First-principles data

N12 predicts that U₂Ir₂Sn intermetallic (P4/mbm) has a density of states within about 0.2 eV of the Fermi level of 2.123 states/eV per atom, a spin polarisation near the Fermi level of 60.71 % and a largest spin moment on one atom of 1.102 μB.